Relaxed structures from a DFT study of interstitial H at the Si core of the 30° Shockley partial in SiC (F-43m)

They can include metastable forms and reference structures, such as a clean host or a free molecule. Learned potentials proposed many of the starting structures, and made any amorphous part.

The defect in the dipole's cell (C288HSi288, charge +2), relaxed in r2SCAN:
577
Lattice="16.4965 -15.1155 0.7512 15.6266 15.1155 -0.6638 0 0 12.3218" pbc="T T T"
C 9.608 7.23 -0.273
Si 20.338 5.349 -0.167
C 20.321 7.226 -0.172
Si 11.404 7.851 -0.19
Si 22.091 7.861 -0.228
C 11.423 9.749 -0.17
C 16.852 2.197 -0.054
Si 13.271 2.825 -0.092
Si 18.613 2.832 -0.079
C 13.222 4.711 -0.143
C 18.571 4.714 -0.124
Si 15.002 5.337 -0.122
C 14.986 7.224 -0.134
Si 16.765 7.85 -0.13
C 16.771 9.737 -0.105
Si 13.219 10.368 -0.109
Si 18.548 10.362 -0.125
C 18.569 12.248 -0.072
Si 11.666 0.301 0.041
Si 16.934 0.311 0.032
C 13.267 12.262 -0.038
Si 15.068 12.896 -0.02
C 9.973 -0.362 0.115
Si 9.988 -2.251 0.229
Si 20.629 -2.193 0.179
C 22.521 -5.333 0.318
C 24.324 -2.763 0.331
Si 8.253 -4.814 0.365
Si 24.315 -4.69 0.386
C 8.273 -2.994 0.36
C 6.463 -5.392 0.453
Si 4.707 -2.233 0.545
Si 26.153 -2.197 0.638
C 4.736 -0.336 0.657
Si 3.05 0.32 0.744
C 31.68 -0.322 0.846
C 26.311 -0.297 0.917
Si 29.928 0.319 0.897
C 3.237 2.211 0.914
Si 5.059 2.822 0.973
Si 26.537 2.901 1.125
C 5.099 4.714 1.059
C 24.757 2.34 1.236
C 26.546 4.765 1.166
Si 6.905 5.319 1.19
Si 8.708 7.87 1.241
C 7.368 -0.501 1.258
Si 24.718 0.522 1.27
C 8.784 2.146 1.317
C 10.524 4.702 1.328
Si 22.994 5.388 1.288
C 22.984 7.253 1.297
Si 10.564 2.81 1.384
Si 21.265 2.851 1.4
C 15.902 4.711 1.426
C 21.236 4.729 1.366
Si 12.312 5.333 1.38
Si 17.675 5.34 1.416
C 12.304 7.225 1.363
C 17.657 7.224 1.406
Si 14.091 7.85 1.404
Si 19.431 7.851 1.378
C 14.105 9.742 1.43
C 19.43 9.731 1.398
Si 15.892 10.367 1.445
C 23.095 -0.303 1.478
C 14.179 2.195 1.472
C 19.516 2.204 1.467
Si 15.949 2.825 1.474
C 15.934 12.26 1.507
Si 17.721 12.894 1.494
C 12.523 -0.325 1.619
C 17.847 -0.318 1.587
Si 9 0.27 1.571
Si 14.278 0.31 1.583
Si 19.598 0.321 1.554
C 14.401 -12.902 1.693
Si 16.187 -12.271 1.671
C 16.232 -10.381 1.732
Si 18.02 -9.754 1.743
Si 16.221 -4.72 1.739
C 16.174 -2.834 1.689
Si 12.608 -2.209 1.706
Si 17.942 -2.205 1.685
Si 12.694 -9.734 1.778
C 12.691 -7.856 1.797
C 18.033 -7.863 1.766
Si 14.466 -7.23 1.766
Si 19.822 -7.239 1.801
C 14.447 -5.347 1.753
C 19.813 -5.345 1.782
Si 10.887 -4.733 1.816
Si 21.599 -4.715 1.83
C 10.854 -2.852 1.781
C 21.561 -2.82 1.765
Si 7.359 -2.302 1.84
Si 23.339 -2.168 1.783
C 23.416 -7.885 1.919
Si 9.136 -7.246 1.896
C 9.124 -5.38 1.909
C 25.22 -5.33 1.964
Si 5.575 -4.763 2.007
C 5.589 -2.891 2.036
Si 27.025 -4.73 2.111
Si 5.799 0.276 2.113
C 27.062 -2.827 2.186
Si 28.882 -2.218 2.26
C 2.189 -0.325 2.277
Si 0.444 0.316 2.327
C 29.009 -0.319 2.415
Si 27.284 0.342 2.51
C 5.989 2.154 2.505
C 27.371 2.232 2.645
Si 25.665 5.386 2.731
H 24.748 0.486 2.776
Si 7.817 2.745 2.78
Si 23.884 2.932 2.824
C 7.813 4.665 2.766
C 23.885 4.781 2.814
Si 9.606 5.319 2.841
C 9.608 7.228 2.807
C 22.165 2.224 2.943
C 13.218 4.707 2.938
Si 20.339 5.352 2.913
C 14.986 7.224 2.947
C 20.323 7.231 2.907
Si 11.403 7.852 2.89
Si 22.093 7.869 2.851
C 11.42 9.752 2.911
Si 22.229 0.346 3.039
C 11.481 2.184 2.966
C 16.855 2.198 3.025
Si 13.264 2.819 2.991
Si 18.615 2.833 3.001
C 18.573 4.716 2.955
Si 15 5.335 2.958
Si 16.767 7.851 2.951
C 16.777 9.741 2.974
Si 13.216 10.369 2.971
Si 18.558 10.367 2.955
C 13.259 12.264 3.043
C 18.601 12.26 3.006
C 15.191 -0.321 3.128
C 20.503 -0.311 3.122
Si 11.583 0.303 3.133
Si 16.943 0.312 3.111
Si 15.058 12.896 3.06
C 17.06 -12.904 3.201
Si 18.858 -12.274 3.212
C 13.511 -2.84 3.245
Si 15.271 -2.206 3.217
C 9.789 -0.342 3.216
Si 13.532 -12.261 3.251
C 13.567 -10.375 3.304
C 18.906 -10.383 3.285
Si 20.704 -9.763 3.339
Si 15.349 -9.747 3.281
C 15.355 -7.86 3.303
Si 11.803 -7.234 3.35
Si 17.137 -7.234 3.303
C 11.786 -5.358 3.341
C 17.122 -5.346 3.289
Si 13.552 -4.723 3.294
Si 18.903 -4.721 3.305
C 18.857 -2.831 3.25
Si 9.943 -2.218 3.313
Si 20.631 -2.199 3.266
C 10.032 -7.869 3.409
C 20.722 -7.865 3.356
Si 22.517 -7.241 3.432
C 22.522 -5.329 3.399
C 24.328 -2.745 3.413
C 6.455 -5.374 3.533
Si 8.217 -4.734 3.452
Si 24.317 -4.684 3.467
C 8.178 -2.818 3.451
Si 4.768 -2.242 3.621
Si 26.176 -2.194 3.734
C 4.947 -0.348 3.713
Si 3.149 0.304 3.806
C 31.653 -0.323 3.927
Si 29.908 0.32 3.986
C 3.261 2.199 3.987
Si 5.074 2.811 4.047
C 26.412 -0.312 4.065
C 5.105 4.709 4.131
Si 26.548 2.909 4.228
Si 24.791 0.522 4.277
C 26.551 4.771 4.253
Si 6.907 5.318 4.267
Si 8.708 7.87 4.321
C 8.75 2.127 4.416
C 24.78 2.34 4.363
C 10.517 4.693 4.41
C 21.234 4.729 4.444
Si 22.992 5.391 4.372
C 12.301 7.222 4.443
C 22.983 7.254 4.372
C 14.182 2.195 4.55
C 19.512 2.204 4.546
Si 10.551 2.796 4.471
Si 21.261 2.85 4.489
C 15.903 4.71 4.506
Si 12.309 5.328 4.461
Si 17.675 5.339 4.495
C 17.656 7.223 4.486
Si 14.091 7.848 4.483
Si 19.43 7.85 4.458
C 14.106 9.74 4.508
C 19.427 9.729 4.481
Si 15.892 10.367 4.523
C 23.189 -0.28 4.633
Si 14.282 0.309 4.644
Si 19.588 0.321 4.643
Si 15.95 2.825 4.552
C 15.935 12.26 4.581
Si 17.723 12.895 4.565
C 12.531 -0.328 4.667
C 17.839 -0.318 4.667
C 14.393 -12.901 4.773
Si 16.182 -12.269 4.751
C 16.23 -10.38 4.813
Si 18.018 -9.751 4.824
C 18.033 -7.86 4.847
Si 14.467 -7.229 4.848
C 14.447 -5.346 4.836
Si 16.22 -4.72 4.821
C 10.855 -2.857 4.835
C 16.172 -2.834 4.771
C 21.573 -2.811 4.847
Si 12.609 -2.212 4.773
Si 17.94 -2.204 4.767
Si 8.928 0.263 4.822
Si 12.697 -9.731 4.862
C 12.692 -7.854 4.881
Si 19.822 -7.237 4.882
C 19.815 -5.342 4.863
Si 10.888 -4.737 4.883
Si 21.603 -4.71 4.912
Si 23.36 -2.164 4.887
C 23.416 -7.886 4.998
Si 9.136 -7.248 4.957
C 9.125 -5.383 4.954
C 25.219 -5.33 5.045
Si 5.572 -4.768 5.098
C 5.576 -2.9 5.148
Si 7.337 -2.295 5.1
Si 27.025 -4.733 5.196
C 27.062 -2.836 5.28
Si 28.881 -2.217 5.349
C 2.203 -0.323 5.32
Si 0.451 0.316 5.383
Si 5.722 0.293 5.366
C 29.019 -0.32 5.519
Si 27.285 0.337 5.618
C 5.956 2.179 5.603
C 7.34 -0.489 5.68
C 27.384 2.23 5.735
C 7.807 4.673 5.848
Si 25.657 5.395 5.814
Si 7.798 2.76 5.871
Si 23.88 2.929 5.915
C 23.879 4.787 5.894
Si 9.604 5.321 5.922
C 9.608 7.229 5.887
Si 22.091 7.861 5.931
C 11.498 2.186 6.044
C 22.155 2.228 6.022
C 13.222 4.71 6.018
C 18.571 4.714 6.036
Si 15.002 5.336 6.038
Si 20.338 5.349 5.994
C 14.986 7.224 6.027
C 20.321 7.226 5.987
Si 16.765 7.849 6.031
Si 11.404 7.85 5.971
C 11.424 9.747 5.991
Si 18.548 10.362 6.035
Si 22.232 0.348 6.132
C 16.852 2.197 6.106
Si 13.271 2.825 6.069
Si 18.614 2.831 6.082
C 16.771 9.737 6.055
Si 13.22 10.366 6.051
C 18.569 12.248 6.088
C 13.27 12.26 6.122
Si 15.07 12.896 6.14
C 15.175 -0.319 6.21
C 20.494 -0.306 6.189
Si 11.666 0.301 6.201
Si 16.935 0.311 6.192
C 17.063 -12.904 6.275
Si 13.535 -12.261 6.338
Si 18.862 -12.275 6.286
C 13.5 -2.835 6.327
C 18.857 -2.831 6.329
Si 15.265 -2.205 6.297
Si 20.629 -2.192 6.345
C 9.973 -0.362 6.276
C 13.57 -10.375 6.387
C 18.908 -10.384 6.359
Si 20.705 -9.768 6.416
Si 15.35 -9.747 6.363
C 15.357 -7.86 6.384
C 20.723 -7.869 6.435
Si 11.799 -7.228 6.431
Si 17.138 -7.234 6.384
C 11.777 -5.35 6.423
C 17.123 -5.346 6.369
Si 13.547 -4.719 6.375
Si 18.903 -4.72 6.386
Si 9.988 -2.251 6.389
C 10.023 -7.851 6.491
Si 22.517 -7.244 6.512
C 22.52 -5.334 6.48
Si 8.253 -4.814 6.526
C 8.273 -2.994 6.52
C 24.321 -2.763 6.499
C 6.463 -5.392 6.611
Si 24.315 -4.689 6.551
Si 4.707 -2.233 6.705
Si 26.151 -2.181 6.811
C 4.737 -0.337 6.817
Si 3.05 0.32 6.904
C 31.688 -0.322 7.005
C 26.302 -0.285 7.106
Si 29.939 0.318 7.06
C 3.237 2.211 7.074
Si 5.06 2.822 7.134
C 5.099 4.714 7.219
Si 26.527 2.9 7.3
C 26.546 4.768 7.33
C 7.368 -0.501 7.419
C 24.752 2.351 7.421
Si 6.905 5.318 7.351
Si 8.709 7.869 7.402
C 8.784 2.146 7.478
Si 10.564 2.81 7.545
C 10.524 4.702 7.489
C 21.234 4.732 7.527
Si 12.313 5.332 7.541
Si 22.99 5.397 7.451
C 12.304 7.224 7.524
C 22.982 7.259 7.456
Si 19.431 7.851 7.538
C 14.179 2.195 7.633
C 19.512 2.206 7.628
Si 15.949 2.825 7.634
Si 21.263 2.852 7.567
C 15.902 4.711 7.586
Si 17.675 5.34 7.576
C 17.657 7.224 7.566
Si 14.092 7.849 7.564
C 14.106 9.741 7.591
C 19.43 9.732 7.558
Si 15.892 10.367 7.606
C 17.842 -0.318 7.746
C 23.088 -0.309 7.662
Si 9 0.27 7.732
Si 14.278 0.31 7.743
Si 19.592 0.321 7.717
C 15.935 12.259 7.668
Si 17.722 12.894 7.655
Si 16.189 -12.271 7.832
C 16.172 -2.834 7.85
Si 17.94 -2.204 7.846
C 12.523 -0.325 7.78
Si 24.726 0.532 7.755
C 14.405 -12.902 7.854
C 16.233 -10.381 7.893
Si 18.02 -9.754 7.904
Si 12.693 -9.733 7.941
C 18.033 -7.864 7.927
Si 14.466 -7.23 7.927
C 14.446 -5.346 7.914
C 19.812 -5.347 7.943
Si 16.22 -4.72 7.9
C 10.854 -2.852 7.941
C 21.557 -2.823 7.927
Si 12.608 -2.209 7.867
C 12.691 -7.855 7.959
Si 19.821 -7.239 7.962
Si 10.887 -4.732 7.977
Si 21.598 -4.715 7.992
Si 7.359 -2.302 8
Si 23.332 -2.163 7.951
C 23.416 -7.886 8.08
Si 9.135 -7.243 8.057
C 9.124 -5.378 8.069
C 25.221 -5.331 8.125
Si 5.575 -4.763 8.167
C 5.589 -2.891 8.196
Si 27.027 -4.731 8.27
C 27.067 -2.833 8.345
Si 5.799 0.275 8.274
Si 28.886 -2.219 8.42
C 2.192 -0.326 8.438
Si 0.448 0.316 8.488
C 29.032 -0.322 8.573
Si 27.302 0.328 8.662
C 5.989 2.154 8.665
C 27.38 2.226 8.806
Si 7.817 2.745 8.941
C 7.813 4.664 8.927
Si 25.661 5.391 8.892
Si 23.887 2.955 8.987
C 23.876 4.804 8.977
Si 9.607 5.319 9.002
C 9.608 7.227 8.968
Si 22.092 7.872 9.012
C 11.482 2.184 9.127
C 22.162 2.227 9.104
C 13.219 4.707 9.099
C 18.572 4.717 9.116
Si 15 5.335 9.119
Si 20.338 5.354 9.074
C 14.987 7.224 9.108
C 20.322 7.233 9.068
Si 11.404 7.851 9.051
Si 16.768 7.851 9.112
C 11.421 9.749 9.071
C 16.777 9.741 9.136
Si 13.217 10.368 9.132
Si 18.558 10.367 9.116
Si 22.219 0.337 9.207
C 16.853 2.198 9.186
Si 13.264 2.819 9.152
Si 18.613 2.834 9.161
C 13.261 12.262 9.204
C 18.601 12.259 9.167
Si 15.06 12.895 9.221
C 15.189 -0.321 9.289
C 20.486 -0.31 9.284
Si 11.583 0.303 9.294
Si 16.94 0.312 9.271
C 17.062 -12.904 9.362
Si 13.534 -12.263 9.412
Si 18.859 -12.274 9.373
C 18.907 -10.383 9.445
Si 15.349 -9.748 9.442
C 17.121 -5.346 9.45
C 13.51 -2.84 9.406
C 18.854 -2.832 9.411
Si 15.271 -2.206 9.378
Si 20.627 -2.196 9.427
C 9.79 -0.342 9.377
C 13.569 -10.375 9.465
Si 20.704 -9.763 9.5
C 15.356 -7.86 9.464
C 20.722 -7.865 9.516
Si 11.803 -7.232 9.511
Si 17.137 -7.234 9.463
C 11.786 -5.356 9.502
Si 13.552 -4.722 9.455
Si 18.902 -4.721 9.466
Si 9.943 -2.218 9.474
C 10.032 -7.864 9.571
Si 22.517 -7.241 9.593
C 22.523 -5.33 9.559
Si 8.217 -4.733 9.613
Si 24.318 -4.682 9.627
C 8.178 -2.817 9.612
C 24.332 -2.749 9.571
C 6.454 -5.371 9.694
Si 4.768 -2.242 9.782
Si 26.18 -2.19 9.885
C 4.948 -0.349 9.875
Si 3.149 0.304 9.968
C 31.659 -0.323 10.089
Si 29.915 0.318 10.144
Si 24.776 0.53 10.12
C 3.261 2.199 10.149
C 26.422 -0.318 10.2
Si 5.074 2.811 10.208
C 5.105 4.709 10.292
Si 26.541 2.908 10.378
C 26.552 4.772 10.411
Si 6.907 5.317 10.427
C 24.782 2.346 10.502
Si 22.988 5.399 10.532
C 22.981 7.261 10.536
Si 8.708 7.869 10.481
C 8.75 2.127 10.577
Si 10.551 2.796 10.632
Si 21.259 2.853 10.643
C 10.517 4.693 10.572
C 21.232 4.733 10.606
Si 12.309 5.328 10.622
C 12.302 7.222 10.604
C 17.656 7.223 10.648
Si 14.091 7.848 10.644
Si 19.43 7.85 10.62
C 19.427 9.729 10.643
C 14.181 2.195 10.711
C 19.508 2.206 10.707
Si 15.95 2.825 10.713
C 15.903 4.71 10.667
Si 17.675 5.339 10.657
C 14.106 9.74 10.67
Si 15.892 10.367 10.685
C 15.935 12.26 10.743
Si 17.723 12.895 10.726
C 12.531 -0.327 10.828
C 17.833 -0.318 10.829
C 23.199 -0.271 10.768
Si 14.282 0.309 10.806
Si 19.58 0.321 10.8
C 14.398 -12.902 10.933
Si 16.184 -12.269 10.912
C 16.171 -2.834 10.933
Si 12.609 -2.212 10.934
Si 17.938 -2.204 10.928
C 16.231 -10.38 10.974
Si 18.018 -9.751 10.984
Si 12.696 -9.731 11.021
C 12.693 -7.853 11.041
C 18.033 -7.86 11.008
Si 14.467 -7.229 11.009
Si 19.822 -7.236 11.043
C 14.446 -5.346 10.997
C 19.816 -5.341 11.023
Si 10.888 -4.736 11.044
Si 16.22 -4.72 10.982
C 10.855 -2.857 10.996
C 21.574 -2.809 11.005
Si 23.362 -2.147 11.033
Si 8.928 0.263 10.983
Si 9.135 -7.246 11.118
C 9.125 -5.381 11.115
Si 21.604 -4.708 11.071
C 23.417 -7.886 11.158
C 25.219 -5.331 11.204
Si 5.572 -4.768 11.26
C 5.577 -2.9 11.31
Si 7.337 -2.295 11.262
Si 27.025 -4.734 11.354
C 27.064 -2.839 11.434
Si 28.882 -2.216 11.507
C 2.202 -0.323 11.483
Si 0.45 0.316 11.545
Si 5.722 0.292 11.527
C 29.017 -0.319 11.674
Si 27.279 0.337 11.739
C 7.34 -0.489 11.842
C 5.956 2.179 11.764
C 27.384 2.228 11.887
Si 7.798 2.76 12.032
Si 23.884 2.928 12.038
C 7.807 4.673 12.009
C 23.879 4.786 12.05
Si 25.658 5.394 11.969
Si 9.604 5.321 12.083
C 11.498 2.186 12.206
C 22.156 2.23 12.176
C 20.492 -0.307 12.344
Si 22.225 0.348 12.253
C 17.063 -12.904 12.437
Si 18.862 -12.275 12.447
C 15.174 -0.319 12.373
Si 13.535 -12.262 12.493
C 13.57 -10.376 12.546
C 18.908 -10.384 12.52
Si 15.35 -9.747 12.523
C 15.357 -7.861 12.544
Si 17.138 -7.234 12.544
C 17.123 -5.346 12.53
Si 13.547 -4.719 12.536
Si 18.904 -4.72 12.546
C 13.5 -2.835 12.488
C 18.857 -2.831 12.489
Si 15.265 -2.205 12.459
Si 20.705 -9.767 12.576
C 20.723 -7.868 12.596
Si 11.799 -7.228 12.591
C 11.777 -5.35 12.584
C 10.024 -7.851 12.651
Si 22.517 -7.244 12.672
